DFT results

Formula; Space group; Case; Functional; Remark; VBM depth below vacuum [eV]; experiment
Sc5AlN6; C2/m; (100) surface, 13.4 Å film; LDA; -; 3.8; -
zinc monoxide(1 1 0) surface; F-43m; 8.1 Å film; r²SCAN; -; 6.1; ZnO (P63mc): ionisation energy = 7.82 eV (photoemission threshold)
KNaF2(11-20) surface; R-3m; 8.7 Å film; GGA-PBE; -; 5.8; -
CdMgSTe(11-20) surface; P3m1; 6.5 Å film; GGA-PBEsol; -; 5.8; -
titanium(IV) oxide-II(0 1 0) surface; -; 8.4 Å film; GGA-PBEsol; -; 7.2; TiO2 (anatase, I41/amd): ionisation energy = 7.3 eV (valence band maximum relative to vacuum)
Hf2ZrTiS8; -; sheet; GGA-PBE; -; 6.1; -
Sc2TiSiO7(0 1 0) surface; Cm; 8.8 Å film; GGA-PBE; -; 6.4; -
NaCl-type tin monotelluride(0 0 1) surface; -; 19.2 Å film; GGA-PBE; -; 4.1; -
B2NP(11-20) surface; R3m; 8.7 Å film; GGA-PBEsol; -; 4.9; -
Ge2SeTe; P2_1/m; ultrathin sheet, 2 layers; rev-vdW-DF2; doubtful: the cells may differ in a second way, such as a distortion that only some of them made, so their differences needn't come from the stated change; 4.4; -
PbCdSe2(11-20) surface; R-3m; 6.2 Å film; GGA-PBEsol; -; 4.6; -
InGaNAs; P3m1; (11-20) surface, 7.2 Å film; r2SCAN+D3(BJ); -; 4.8; -
InAs; -; (10-10) film, about 8 Å thick, with Sb for the outermost As; HSE06@PBE; -; 4.5; -
In2GaPAs2; P3m1; (11-20) surface, 8.4 Å film; GGA-PBEsol; -; 5.1; -
rock-salt lead monotelluride(1 1 0) surface; -; 4.6 Å film; HSE; -; 5.0; PbTe (Fm-3m): ionisation energy = 5 eV (sum of gap and electron affinity)
PbFCl-type yttrium oxide chloride(1 0 0) surface; -; 5.9 Å film; PBE0@PBE; -; 8.1; -